Simulation summary

one Ag atom adsorbed on free-standing monolayer graphene with a pentagon-heptagon grain boundary of tilt angle 21.8° (relaxed adsorption geometry) was studied in r2SCAN+rVV10, where its Bader charge of Ag equals 0.16 e, its Hirshfeld moment of Ag equals 0.62 μB, its net spin moment equals 0.98 μB and its shortest Ag-C distance equals 2.38 Å.
an Ag adatom on a free-standing 1H-MoS$_{2}$ monolayer with a single top-side S vacancy, biaxially stretched by 4% (relaxed adsorption configuration, approached from below) was studied in r2SCAN+rVV10, where its Bader charge of Ag equals 0.55 e, its Hirshfeld moment of Ag equals 0.01 μB, its net spin moment equals 1 μB, its shortest Ag-S distance equals 2.53 Å and its shortest Ag-Mo distance equals 3.10 Å.